At the RPBE level, Si-site Sb at the (111) twin boundary in NiSi (MnP structure type) (1 solute atom per 1.14 nm²) (remark: not checked against measurements) shows an E$_{seg}$,min (from a substitutional site in bulk NiSi, negative if bound) of -0.45 eV.